Computed values

crystal; space group; case; functional; remark; log10 of the vacancies per host atom needed to trap half of the Br (100 °C); log10 of the vacancies per host atom needed to trap half of the Br (400 °C); log10 of the vacancies per host atom needed to trap half of the Br (800 °C)
RhSi; Pnma; Br trapped at a vacancy of Rh; r2SCAN; "not checked against measurements; the lowest interstitial has a host atom off its site, which may take a high barrier to reach; the small cell strains the interstitial, raising its energy"; -45.5; -25.1; -15.6